First-principles data

At the PBEsol on HSE06 geometries level, the O_{i}–Mg_{Si} center in 4H-carborundum (4H polytype, charge +1, spin 1/2, on the quasi-cubic site of Si, about C1 symmetry, nucleus: Si with 4 C at 1.86 to 1.88 Å, 1.86 Å from the atom with the most spin, the higher in isotropic coupling's size of 2 such) (remark: the isotropic part lacks core polarization) shows a ²⁹Si Fermi contact term of 16.3 MHz and an anisotropic ²⁹Si hyperfine constant b (A∥ = a + 2b) of 0.43 MHz.

According to HSE06, the Zn_{Si}–Te_{Si} center in diamond cubic elemental silicon (charge +1, spin 1/2, about Cs symmetry, nucleus: Si with 4 Si at 2.36 to 2.37 Å, 2.36 Å from the atom with the most spin, mean of 2 alike) (remark: probably depends on the cell's size; the isotropic part lacks core polarization) has a ²⁹Si Fermi contact term of -3.43 MHz and an anisotropic ²⁹Si hyperfine constant b (A∥ = a + 2b) of -4.92 MHz.